With r2SCAN on HSE06 geometries, we obtain for Ca on Zr's site next to Ta on Zr's site in monoclinic ZrO2 [P21/c] (charge -2, spin 1/2, about C1 symmetry, nucleus: O with 1 Ta at 2.03 Å and 2 Zr at 2.08 to 2.14 Å, 2.03 Å from the atom with the most spin) a ¹⁷O quadrupole coupling constant of -1.54 MHz and a Voronoi spin population of the atom of 0.032 electrons.
Calculations on technetium on the gallium site in monoclinic Ga$_2$O$_3$ (charge +3, spin 1/2, on the Ga site with 4 O at a mean 1.84 Å, about Cs symmetry, nucleus: O with 1 Tc at 1.75 Å and 1 Ga at 2.18 Å, 1.75 Å from the atom with the most spin) with r2SCAN on HSE06 geometries yield a ¹⁷O quadrupole coupling constant of 3.18 MHz and a Voronoi spin population of the atom of 0.050 electrons.
Calculations on the (Ga_Mg + Ti_Mg) complex in B1 MgO (charge -1, spin 1, about C2v symmetry, nucleus: O with 5 Mg at 2.03 to 2.11 Å and 1 Ti at 2.20 Å, 2.2 Å from the atom with the most spin, mean of 2 alike) with r2SCAN on HSE06 geometries yield a ¹⁷O quadrupole coupling constant of -0.40 MHz and a Voronoi spin population of the atom of 0.062 electrons.
Calculations on F on O's site next to Ga on Hf's site in HfZrO4 [Pc] (polar orthorhombic phase, Hf and Zr in alternate (001) planes, charge +1, spin 1/2, on the O site with 2 Hf and 1 Zr at a mean 2.11 Å, about C1 symmetry, nucleus: O with 2 Hf at 2.01 to 2.21 Å and 1 Zr at 2.16 Å, 2.68 Å from the atom with the most spin) with r2SCAN on HSE06 geometries (remark: a lower, rearranged state exists) yield a ¹⁷O quadrupole coupling constant of 1.67 MHz and a Voronoi spin population of the atom of 0.065 electrons.
With r2SCAN on HSE06 geometries, we obtain for the (S_O + Ti_Hf) complex in monoclinic HfO2 [No. 14] (charge -1, spin 1/2, on the O site with 3 Hf at a mean 2.08 Å, about C1 symmetry, nucleus: O with 1 Ti at 2.12 Å and 3 Hf at 2.14 to 2.25 Å, 2.12 Å from the atom with the most spin) a ¹⁷O quadrupole coupling constant of -0.77 MHz and a Voronoi spin population of the atom of 0.018 electrons.
With PBEsol on HSE06 geometries, we obtain for the (As_Ge + V_Ge) complex in tetragonal GeO2 (charge -2, spin 1/2, about C1 symmetry, nucleus: O with 2 Ge at 1.77 Å, 2.79 Å from the atom with the most spin) (remark: the sign means little, as η is near 1) a ¹⁷O quadrupole coupling constant of -6.19 MHz.
With HSE06, we obtain for the (Ge_Si + Na_i) complex in low quartz (SiO2) (charge 0, spin 1/2, about C1 symmetry, nucleus: O with 1 Si at 1.59 Å and 1 Ge at 1.82 Å, 1.82 Å from the atom with the most spin) (remark: this charge is never the stable one; the sign means little, as η is near 1) a ¹⁷O quadrupole coupling constant of -4.43 MHz and a nuclear quadrupole coupling asymmetry η of 0.90.
Calculations on Mg on Al's site next to Mg on Al's site in θ-Al2O3 [C2/m] (charge +1, spin 3/2, on the Al site with 4 O at a mean 1.77 Å and the Al site with 6 O at a mean 1.93 Å, about C1 symmetry, nucleus: O with 2 Al at 1.82 to 1.92 Å and 1 Mg at 1.93 Å, 2.97 Å from the atom with the most spin) with r2SCAN on HSE06 geometries yield a ¹⁷O quadrupole coupling constant of -8.18 MHz and a Voronoi spin population of the atom of 0.553 electrons.